* β-Si3N4(0001) with 6.0 F and 6.0 NH per nm², Al atom (bonded to 3 C, and to F of the surface) of intact adsorbed AlMe3, coverage 0.67 per nm²: PBEsol ΔSCF on r2SCAN+rVV10 geometries (remark: not checked against measurements; at best metastable, as a reacted form is lower) Al 2p3/2 binding energy shift relative to Al bonded to 3 C in gas-phase trimethylaluminum -1.48 eV
* attack of aqueous F⁻, accompanied by NH<sub>4</sub>⁺, on SiGe (modeled by the Si(GeH<sub>3</sub>)<sub>3</sub>-GeH<sub>3</sub> cluster) with rupture of the Si–Ge bond, 3 further explicit waters, etchant at 1 mol/L, its parts already together, associative path: ωB97M-V/SMD//B3LYP-D4 (remark: this method missed its lab check; ωB97M-V's barriers for Ge and SiGe are far above those from measured etch rates) gas-phase electronic contribution to ΔG‡ at 25 °C 51.2 kJ/mol, contribution of implicit solvation to the free energy of activation at 25 °C 23.7 kJ/mol, ΔZPE term of the free-energy barrier ΔG‡ at 25 °C -11.3 kJ/mol, thermal contribution to the activation enthalpy (excluding zero-point energy) at 25 °C -0.5 kJ/mol, entropy term (-TΔS) of the free energy barrier at 25 °C 57.4 kJ/mol